DFT results

At the r2SCAN+rVV10 level, the reaction Cl* → Cl(g) (desorption of a radical) at a surface C atom at a step's edge on 4H-polytype SiC, (0001) surface with bilayer steps, remaining dangling bonds terminated by H (neighbouring C site occupied by H, cell area 2.62 nm²) shows a length of the C-Cl bond before it breaks of 1.84 Å.